Computed values

1. Ga₄Al₃As₆P (I-4m2): MACE-MPA-0 (machine-learned potential) elastic constant C44 48.93 GPa, Poisson's ratio (Hill average) 0.292, Vickers hardness (empirical estimate) 5.412 GPa, longitudinal speed of sound in a polycrystal 5.318 km/s, transverse speed of sound in a polycrystal 2.882 km/s, elastic Debye temperature 336.2 K
2. CoPtPd₂Ni₄ (P4mm): PET-OMat-S (machine-learned potential) elastic constant C44 106.6 GPa, Poisson's ratio (Hill average) 0.316, longitudinal speed of sound in a polycrystal 4.995 km/s, transverse speed of sound in a polycrystal 2.590 km/s, elastic Debye temperature 370.5 K
3. Hg₃SSeTe (P3m1): Stillinger-Weber (force field) elastic constant C44 16.25 GPa, Poisson's ratio (Hill average) 0.352, longitudinal speed of sound in a polycrystal 3.001 km/s, transverse speed of sound in a polycrystal 1.435 km/s, elastic Debye temperature 156.9 K
4. Ba₂CaTi₃O₉ (P-3m1): rigid-ion Morse (force field) elastic constant C44 74.96 GPa, Poisson's ratio (Hill average) 0.272, longitudinal speed of sound in a polycrystal 7.278 km/s, transverse speed of sound in a polycrystal 4.074 km/s, elastic Debye temperature 583.8 K
5. Hg₂SSe (P3m1): PET-OMAD-S (machine-learned potential) elastic constant C44 11.93 GPa, Poisson's ratio (Hill average) 0.383, longitudinal speed of sound in a polycrystal 3.020 km/s, transverse speed of sound in a polycrystal 1.317 km/s, elastic Debye temperature 147.6 K
6. CdHgSnSe4 (I-4): PET-OMat-S (machine-learned potential) elastic constant C44 16.07 GPa
7. Sc₂CS (R3m): PET-MAD-S 1.6 (machine-learned potential) elastic constant C44 9.88 GPa, Poisson's ratio (Hill average) 0.388, longitudinal speed of sound in a polycrystal 6.138 km/s, transverse speed of sound in a polycrystal 2.631 km/s, elastic Debye temperature 325.9 K
8. W₃AlC₂ (P6₃/mmc): PET-OMat-S (machine-learned potential) elastic constant C44 121.5 GPa, Poisson's ratio (Hill average) 0.308, longitudinal speed of sound in a polycrystal 5.249 km/s, transverse speed of sound in a polycrystal 2.765 km/s, elastic Debye temperature 396.4 K
9. Sb2Te3 (R-3m): PET-MAD-S 1.6+D3(BJ) (machine-learned potential) elastic constant C44 21.22 GPa
10. α-quartz SiO₂ (P3₂21): DFT (LDA) (remark: doubtful: the cell is unstable against strain in DFT) elastic constant C44 49.79 GPa; vs experimental value: C44 58.2 GPa (quartz, trigonal, single crystal, 298 K)
11. Be₃HgS₂Se₂ (R3m): PET-OMat-S (machine-learned potential) elastic constant C44 31.13 GPa
12. Mn₆GeSi (P4/mmm): PET-OMat-S (machine-learned potential) (remark: not the ground state) elastic constant C44 127.3 GPa
13. NbZr2CN2 (I4mm): MACE-MPA-0 (machine-learned potential) elastic constant C44 99.56 GPa, Poisson's ratio (Hill average) 0.282, longitudinal speed of sound in a polycrystal 7.832 km/s, transverse speed of sound in a polycrystal 4.316 km/s, elastic Debye temperature 624.3 K
14. AgCoAl (R3m): EAM (force field) (remark: doubtful: it relaxed to a cell whose proportions differ from the given one's by over 8%) elastic constant C44 35.34 GPa, Poisson's ratio (Hill average) 0.351, longitudinal speed of sound in a polycrystal 5.022 km/s, transverse speed of sound in a polycrystal 2.406 km/s, elastic Debye temperature 327.5 K
15. Al₃Sb₂As (P3m1): PET-MAD-S 1.6 (machine-learned potential) elastic constant C44 28.80 GPa
16. In3NPAs (P3m1): PET-OMAD-S (machine-learned potential) elastic constant C44 24.01 GPa, Poisson's ratio (Hill average) 0.329, Vickers hardness (empirical estimate) 4.163 GPa, longitudinal speed of sound in a polycrystal 4.375 km/s, transverse speed of sound in a polycrystal 2.209 km/s, elastic Debye temperature 260.2 K
17. Ga5Sb4As (R3m): PET-OMat-S (machine-learned potential) elastic constant C44 25.98 GPa, Poisson's ratio (Hill average) 0.238, Vickers hardness (empirical estimate) 4.436 GPa, longitudinal speed of sound in a polycrystal 4.033 km/s, transverse speed of sound in a polycrystal 2.365 km/s, elastic Debye temperature 254.7 K
18. BiSbSe₃ (R3m): PBE+D4 elastic constant C44 32.39 GPa
19. rock-salt CdTe (Fm-3m): DFT-PBEsol elastic constant C44 15.06 GPa, Poisson's ratio (Hill average) 0.334, longitudinal speed of sound in a polycrystal 3.392 km/s, transverse speed of sound in a polycrystal 1.695 km/s, elastic Debye temperature 188.5 K; vs experimental value: CdTe (F-43m): Debye temperature 158 K; CdTe (zincblende, F-43m): Poisson's ratio 0.41, longitudinal speed of sound 3.4 km/s (300 K), transverse speed of sound 1.7 km/s (300 K)
20. LaScTe₃ (P3m1), on the lattice of LaAlTe3: MACE-MPA-0+D3(BJ) (machine-learned potential) elastic constant C44 5.11 GPa, Poisson's ratio (Hill average) 0.422
21. Al5P3Sb2 (R3m): PET-MAD-S 1.6+D3(BJ) (machine-learned potential) elastic constant C44 34.43 GPa, Poisson's ratio (Hill average) 0.270, Vickers hardness (empirical estimate) 5.609 GPa, longitudinal speed of sound in a polycrystal 5.946 km/s, transverse speed of sound in a polycrystal 3.340 km/s, elastic Debye temperature 386.3 K
22. Sc₂GaN₃ (I4/mmm), on the lattice of Sc2InN3: PET-OMAD-S (machine-learned potential) elastic constant C44 141.2 GPa, Poisson's ratio (Hill average) 0.188, longitudinal speed of sound in a polycrystal 7.596 km/s, transverse speed of sound in a polycrystal 4.711 km/s, elastic Debye temperature 682.5 K
23. LuAl₃O₆ (R3): MACE-MPA-0 (machine-learned potential) elastic constant C44 98.54 GPa, Poisson's ratio (Hill average) 0.276, longitudinal speed of sound in a polycrystal 7.389 km/s, transverse speed of sound in a polycrystal 4.109 km/s, elastic Debye temperature 637.7 K
24. BiTiO₃ (R3m): MACE-MPA-0 (machine-learned potential) elastic constant C44 45.31 GPa, Poisson's ratio (Hill average) 0.308, longitudinal speed of sound in a polycrystal 4.699 km/s, transverse speed of sound in a polycrystal 2.474 km/s, elastic Debye temperature 349.1 K